Computed values

rev-vdW-DF2//r²SCAN+rVV10 gives the reaction [C5H14NSi]* + Ru(EtCp)2 → EtCp* + [C5H14NSi]Ru(EtCp)* (Ru(EtCp)2 = bis(ethylcyclopentadienyl)ruthenium) at a full inhibitor layer of (dimethylamino)trimethylsilane (bound by SiMe3(NMe2) → SiC5H14N* + ½ H2; 2.0 per nm²) on bare Co(0001) surface (surface cell area 1.47 nm²) (remark: not checked against measurements; a structure isn't fully relaxed; from a constrained structure, not a true saddle) a transition-state energy relative to the separated reactants of 2.17 eV and an activation barrier from the adsorbed state of 2.96 eV.
DFT-HSE06 predicts that an O atom (bonded to 3 Al at 1.78 to 1.89 Å; 2.9 Å from the defect's centre; 5.3 Å into the amorphous Al2O3 from the interface) at an O vacancy with added Cl (charge +1; 5.2 Å into the amorphous Al2O3 from the interface) in a stack of non-crystalline Al₂O₃ layer over a non-crystalline InGaZnO₄ underlayer (remark: one small model of the interface) has an O IAO charge (ground state) of -0.88 e.
PBE0-D3(BJ)/SMD//B3LYP-D4 predicts that Si–Si oxidation by HO₂⁻(aq) in silicon modeled as the SiH(OH)₂-SiH₃ cluster (3 additional explicit water molecules, 1 M etchant, stepwise oxidation) (remark: this method missed its lab check; the change with temperature is unreliable) has a decadic logarithm of the Eyring–Polanyi rate per bond in s⁻¹ at 80 °C with etchant at 1 mol dm⁻³ of 7.4.
rev-vdW-DF2 predicts that Ir(cyclo[CCH2CH2CHCHCH2CH2CH])(EtCp) adsorbed on Si-terminated IrSi(011) (axes b < a < c) (remark: this method missed its lab check) has a formation energy w.r.t. Ir(s) + CH₄(g) + H₂(g) of 13.62 eV.
DFT-HSE06 predicts that a Pt atom occupying a Hf lattice site (Pt_Hf) in ordered Hf₀.₅Zr₀.₅O₂ (#7) (total magnetization (μB): 1 for q = +1, 0 for q = 0) (remark: the host also self-traps holes; such barriers missed their lab check, and real ones can be far lower) has a Marcus barrier for hole capture in charge state 0 of 0.00 eV.
ωB97M-V//ωB97X-D3(BJ) predicts that gaseous ZrCl (name: zirconium monochloride) (remark: not checked against measurements) has a VDE of the anion of 1.16 eV.
r²SCAN ΔSCF predicts that an O atom (neighbours Ga at 1.84 Å (which has 3 O), In at 2.13 Å (6 O), In at 2.15 Å (6 O); 3.07 Å from the defect) at an O vacancy (charge 0; the missing O was bonded to 1 In, 1 Ga and 1 Zn; nearest metals Zn at 1.5 Å, Ga at 1.7 Å, In at 2.1 Å, Ga at 2.9 Å and Zn at 3.5 Å) in amorphous In-Ga-Zn oxide (In:Ga:Zn = 2:1:1) (remark: not checked against measurements; a learned potential made the glass) has an O 1s core-level binding energy shift relative to the O average in the defect-free film of -0.25 eV.
transition-state theory on optB88-vdW//r²SCAN+rVV10 gives the reaction O-H* + Ru(EtCp)2 → O-Ru(EtCp)* + EtCpH (Ru(EtCp)2 = bis(ethylcyclopentadienyl)ruthenium) at a full inhibitor layer of (dimethylamino)dimethyl(3,3,3-trifluoropropyl)silane (bound by SiMe2(C2H4CF3)(NMe2) + H* → SiC5H10F3* + C2H7N; 0.7 per nm²) on SiOCH, modeled as methylated amorphous SiO₂ with 2.8 Si-CH₃ and 1.4 OH per nm² (1.45 nm² surface unit cell, gas-phase pressure of 10 Pa) (remark: not checked against measurements; includes a rearrangement of the surface; one patch of a glass that a learned potential made; the slab may have a lower form; with estimated vibrations) a k_B T² d ln k_des/dT for the gaseous product at 250 °C of 1.43 eV and a log10 of the first-order rate constant for desorption of the gaseous product in s⁻¹ at 250 °C of 5.4.
HSE06 (partly with r²SCAN force constants) + T-matrix and Boltzmann transport gives C on O's site in MgO (Fm-3m) (neutral, 2 unpaired electrons, 1e20 defects/cm³) (remark: the same calculation in r2SCAN missed its lab check; leaves out scattering by the defect's spin or reorientation; the change in the bonds probably reaches beyond the atoms calculated) a mean rate of pure mass-difference scattering of phonons by defects at 2 THz of 0.0022 ns⁻¹, a mean rate of pure mass-difference scattering of phonons by defects at 3 THz of 0.011 ns⁻¹, a mean rate of pure mass-difference scattering of phonons by defects at 4 THz of 0.031 ns⁻¹, a mean rate of pure mass-difference scattering of phonons by defects at 6 THz of 0.12 ns⁻¹, a mean rate of pure mass-difference scattering of phonons by defects at 8 THz of 0.18 ns⁻¹ and a mean rate of pure mass-difference scattering of phonons by defects at 12 THz of 8.1 ns⁻¹.
DFT-r2SCAN predicts that a Zn atom (neighbours O at 1.93, 2.12 and 2.18 Å; H at 1.56 Å; nearest metal Ga at 3.01 Å; 1.56 Å from the defect) at interstitial H (charge -1; as H on metal; nearest metals Zn at 1.6 Å, Ga at 2.6 Å, Ga at 2.7 Å, Ga at 3.1 Å and Ga at 3.1 Å) in amorphous InGaZnO_x (In/Ga/Zn molar ratio 2/3/1) (remark: not checked against measurements; a learned potential made the glass; usually not the lowest form at this charge; without the cell's charged background, about 0.2 eV higher per unit of positive charge; with the core hole its sign may differ) has an initial-state Zn 1s core-level binding energy shift relative to the Zn average in the defect-free film of 0.44 eV and an initial-state ΔBE(Zn 1s) vs. the same atom without the defect of -0.15 eV.
r²SCAN+rVV10 predicts that a 3-layer stack of BN in Ab Bc Ca stacking (sites lettered from the bottom, anions in capitals) (remark: not checked against measurements) has a valence-band maximum (VBM) at K vs. vacuum above the slab of -5.854 eV, a layer 1 contribution to the VBM (layers counted from the bottom) of 100 %, a layer 2 contribution to the VBM (layers counted from the bottom) of 0.00 %, a layer 3 contribution to the VBM (layers counted from the bottom) of 0.00 %, a CBM energy at the M point referenced to the top-surface vacuum level of -1.000 eV and a proportion of the conduction-band-edge state localised in layer 1 from the bottom of 15 %.
harmonic transition-state theory on rev-vdW-DF2 gives the reaction HMe-amd* → Me-amd* + H* on Cu(111) (HMe-amd: N,N'-dimethylacetamidine, Me-amd: N,N'-dimethylacetamidinate) (remark: this method missed its lab check on barriers) a log10 k_f(200 °C) in s⁻¹ of 5.7, a log10 k_f(300 °C) in s⁻¹ of 6.9, a log10 k_f(400 °C) in s⁻¹ of 7.7, a log10 of the backward rate constant in site⁻¹ s⁻¹ at 300 °C and unit coverages of 6.5 and a reactive sticking coefficient at 300 °C (log10) of -2.2.